{"formula": "reaction Rh(MeCp)(chd)* → Rh(MeCp)* + chd* on Rh(211) precovered with 1.7 (MeCp) per nm²", "case": "1.78 nm² cell, chd: 1,3-cyclohexadiene", "xc": "RPBE//rev-vdW-DF2", "remark": "an adsorbed state may be short-lived; the layer has a lower arrangement that the search missed; DFT didn't follow the whole path; the reactant is unbound in this method, so this means little", "activation energy from the adsorbed reactant [eV]": 2.25}